Simulation summary

DFT (r2SCAN) gives VFeGe (space group C2/m) a V 3d projected DOS at the Fermi level (states/eV per V atom) of 0.91, a Fe 3d projected DOS at the Fermi level (states/eV per Fe atom) of 0.68, a Ge 4s projected DOS at the Fermi level (states/eV per Ge atom) of 0.015 and a Ge 4p projected DOS at the Fermi level (states/eV per Ge atom) of 0.12. DFT (r2SCAN) gives orthorhombic Ga2Ag5Ba (space group Immm) a rigidity modulus of 19.0 GPa, an elastic modulus of 51.8 GPa, a Poisson's coefficient ν of 0.36, a calculated density of 7.90 g cm⁻³, a bulk modulus of 62.4 GPa and a universal elastic anisotropy (AU) of 1.2. DFT (r2SCAN) predicts that tetragonal Au4Pt2Sr (space group I4/mmm) has a closest Pt–Pt contact distance of 2.74 angstrom, a closest Au–Au contact distance of 2.78 angstrom and a first-neighbor distance r(Sr–Au) of 2.98 angstrom. r²SCAN shifted to the HSE06 gap gives monoclinic GaCs3Ge2O7 (space group C2/c) a 589 nm refractive index for polarization 4° off the c-axis of 1.68, a nb(589 nm) of 1.69 and a refractive index at 589 nm nearly normal to the bc plane of 1.70. DFT (r2SCAN) gives orthorhombic KBe2B3O7 (space group Pmn2_1) a c-axis electron effective mass of 0.53 m0, an electron effective mass along [100] of 0.69 m0 and an electron effective mass along b of 0.83 m0. DFT (r2SCAN) gives Ba3Pt4Al4 (space group Cmcm) a free-carrier plasma frequency of 2.59 eV, a root-mean-square Fermi velocity of 3.63 ×10⁵ m/s, a resistivity–mean free path product (ρλ) of 28.8 ×10⁻¹⁶ Ω m², a plasma frequency along the direction where it is lowest of 2.25 eV, a highest plasma frequency ωp in any direction of 2.83 eV and a product of bulk resistivity and mean free path (ρ0λ) along the optimal axis of 25.1 ×10⁻¹⁶ Ω m². DFT (r2SCAN) predicts that BaMg11 (space group I41/amd) has a real part of the dielectric function at 633 nm of -24 and an ε2 at 633 nm of 17. HSE06 + SOC gives ZnInGeAs3 (space group Cm) a maximum hole effective mass over all directions of 1.7 m0, a mh* (DOS) of 0.28 m0 and a VB effective density of states at room temperature of 3.8e+18 cm^-3. r²SCAN+U+rVV10 gives cubic Mn3NaRb4Br12 (space group Im-3m) a magnetic moment of 0.70 μB/atom. DFT (r2SCAN) predicts that Y4Se7S (space group P1) has a volume per atom of 22.9 A^3/atom. DFT (r2SCAN) predicts that orthorhombic LiFrSO4 (space group Pnma) has an EFG Vzz (Fr) of 9.07 ×10²¹ V/m², an EFG asymmetry (Fr) of 0.24, an EFG Vzz (Li) of -0.039 ×10²¹ V/m², an EFG asymmetry (Li) of 0.94, a magnitude of CQ(Li) of 0.038 MHz and a highest nuclear quadrupole resonance frequency of lithium of 0.022 MHz. r²SCAN+rVV10 gives triclinic C16H17NO3S (space group P-1) a volume per atom of 9.3 A^3/atom.